Computed values

- thallium cerium bromide Tl3CeBr6 (P21/c, #14): r²SCAN+U shifted to the HSE06 gap refractive index at 589 nm (at 10° from c) 1.86, refractive index at 589 nm (at 21° from a) 1.89, refractive index at 589 nm (along b) 1.91